{"formula": "TiSnO4", "sg": "Pmn2_1, no. 31", "case": "(100) facet, t_film = 7.7 Å", "xc": "MACE-MPA-0 (machine-learned potential)", "γ_surf [J m⁻²]": 1.55}
{"formula": "barium disilicide", "sg": "P6/mmm, no. 191", "case": "(11-20) facet, t_film = 16.4 Å", "xc": "DFT (LDA)", "remark": "doubtful: it includes the strain energy of another functional's geometry", "γ_surf [J m⁻²]": 0.56}
{"formula": "wurtzite zinc selenide", "sg": "P6_3mc, no. 186", "case": "(10-10) facet, t_film = 13.8 Å", "xc": "rev-vdW-DF2", "remark": "doubtful: it includes the strain energy of another functional's geometry", "γ_surf [J m⁻²]": 0.44, "observed": "ZnSe (F-43m): surface energy 0.6 J/m² ((110) face, fracture energy, fracture experiments)"}
{"formula": "PbCdSeTe", "sg": "R3m", "case": "(11-20) surface, 8.5 Å film", "xc": "r2SCAN+rVV10", "remark": "doubtful: it includes the strain energy of another functional's geometry", "γ_surf [J m⁻²]": 0.40}